Computed values

Task: estimate the r2SCAN+rVV10 result for zirconium disulphide [Fd-3m].
Answer: V/N 23 Å³/atom